Compound, Space group, System, Theory, Remark, "Rigid work of separation (both faces together, unrelaxed) [J/m²]", "Peak traction (in rigid separation, estimated at r2SCAN's peak opening) [GPa]"
RuO2, P42/mnm, "cleavage on the (001) plane, rutile-type structure, cut between atomic planes 1.55 Å apart, with Ru and O outermost on both sides", r2SCAN+rVV10 on r2SCAN geometries, "not checked against measurements; alternating moments, which are left out, would lower it", 5.77, 48.5
NbC, Fm-3m, "cleavage on the (111) plane, cut between atomic planes 1.29 Å apart, with C outermost on one side and Nb on the other", RPBE on rescaled r2SCAN geometries, not checked against measurements; may be of another magnetic state, 8.72, 59.7